Q: What does r2SCAN+rVV10 give for a surface N atom (bonded to 2 H and Si, and to Mg of the adsorbate; donating an H bond to N; 0.1 Å above the adsorbate-free surface's top heavy atom) beside intact adsorbed MgCp2 on β-Si3N4(0001) surface with 6.0 NH2 and 6.0 NH groups per nm² (surface coverage 0.67 nm⁻²) (remark: partly dissociated, with a bond stretched by over 18%)?
A: The d(N–H) is 1.03 Å, the d(N–Si) is 1.78 Å, the surface–adsorbate N–Mg bond length is 2.17 Å and the H···A contact length of the donated hydrogen bond (A = N) is 2.17 Å.